DFT results

- amorphous SiO2 with 4.1 OH groups/nm², surface O atom (bonded to Si, and to Si of the adsorbate; 0.3 Å below the adsorbate-free surface's top heavy atom; one of 2 alike) beside the adsorbed product of the step O-H* + O-Si(OEt)3* → (O)2Si(OEt)2* + EtOH (earlier: Si(OEt)4 binds at O-H and loses OEt as EtOH), θ = 0.69 nm⁻²: PBEsol ΔSCF on r²SCAN+rVV10 geometries (remark: its lab check passed, but had no case like this; one small patch, and a learned potential made the glass; the surface is metastable, as it has a lower form; the product may have lower forms) O 1s core-electron binding energy (CEBE) from the adsorbate-free substrate's vacuum level on a scale anchored to one measured line 538.25 eV, EB(O 1s) − EB(substrate O 1s) 0.09 eV